Formula & Theory & DOS within ~0.2 eV of E$_F$ [states/eV per atom] \\
\hline
ε-FeSi-type nickel monosilicide & GGA-PBE & 0.344 \\